{"formula": "carborundum", "sg": "No. 216", "case": "As dopant on the Si sublattice at the C-core Lomer dislocation (pure edge), Burgers vector 1/2⟨110⟩, line along ⟨110⟩, glide plane (001), core structure: 5/7 ring, one defect per 12.3 Å of line", "xc": "HSE06 on r2SCAN geometries", "remark": "the same calculation in r2SCAN missed its lab check in Si; the crystal between the cell's cores is strongly sheared", "defect–dislocation binding energy for q = +1, positive for attraction [eV]": 0.08}